First-principles data

formula  space group  case  method  remark  result
MeCp overlayer on Ir(111)  -  1.03 nm² cell  rev-vdW-DF2  not checked against measurements; a forced packing, past saturation  average formation energy per adsorbate at a coverage of 3.9 nm⁻², relative to gas-phase CH4 and H2 5.40 eV
Si(111):H with one H on every top-layer Si atom, after uptake of 3.5 HCl per nm²  -  removal of one surface atom as SiCl2(g), 1.15 nm² cell  HSE06//r²SCAN+rVV10  not checked against measurements; a rebuilt layer, which a real surface needn't reach; an upper bound  E_rem, lowest value among the sites found, any ligands sourced from the surface 1.53 eV
indium gallium zinc oxide  #10  N_O-Ga_Zn associate, Ga and Zn ordered in rows, charge +1, spin 1/2, on the O site with 2 Ga and 2 Zn at a mean 2.03 Å, about Cs symmetry, nucleus: O with 1 Ga at 1.91 Å and 3 In at 2.20 to 2.21 Å, 2.8 Å from the atom with the most spin  DD-PBE0 on HSE06 geometries  -  Fermi contact hyperfine coupling a_iso of ¹⁷O -6.97 MHz; ¹⁷O anisotropic hfi parameter (A∥ − a)/2 -5.02 MHz; quadrupolar coupling constant χ of oxygen-17 -1.35 MHz; N↑ − N↓ in the atom's Voronoi cell 0.027 electrons
gas-phase ion-pair formation e⁻ + RhCp → Rh⁺ + Cp⁻ + e⁻  -  -  r²SCAN-D4//ωB97X-D3(BJ)  not checked against measurements; an atom's spin-orbit lowering may be too small  reaction threshold energy from thermochemistry at 0 K 9.13 eV